Calculated properties

Pt on Ga's site in zinc-blende GaAs [F-43m] (charge 0, spin 3/2, about Td symmetry) was studied in HSE (remark: the ground state is unsure), where its total net spin on arsenic atoms equals 1.57 electrons, its total net spin on gallium atoms equals 0.45 electrons and its total net spin on platinum atoms equals 0.98 electrons. Within PBEsol on HSE06 geometries, the (N_O + As_Ge) complex in rutile GeO2 [P42/mnm, tetragonal] (charge +1, spin 1/2, about Cs symmetry) is found to have a total net spin on arsenic atoms of -0.01 electrons, a total net spin on germanium atoms of -0.01 electrons, a total net spin on nitrogen atoms of 0.75 electrons and a total net spin on oxygen atoms of 0.28 electrons.